* TaTiC2 (R-3m): DFT (PBEsol) bulk modulus B_0 302 GPa